Simulation summary

Calculations on rhombohedral KEuS<sub>2</sub> (R-3m, rhombohedral) with r2SCAN+rVV10 yield a μ_0M_s of 0.65 T and a P(E<sub>F</sub>) of 100 %.